Simulation summary

bare m-HfO2(001) surface, surface Hf atom (bonded to 4 O, and to Cl of the adsorbate; 0.9 Å below the adsorbate-free surface's top heavy atom) beside intact adsorbed SiMe3Cl, coverage 0.95 × 10¹⁴ cm⁻²; r2SCAN on r2SCAN+rVV10 geometries (remark: the surface is metastable, as it has a lower form; at best metastable, as a reacted form is lower; a bond of the surface opens); Bader atomic charge q(Hf) in the electronic ground state 2.51 e; Q_Bader of Hf (final state, incl. core-hole charge) 2.65 e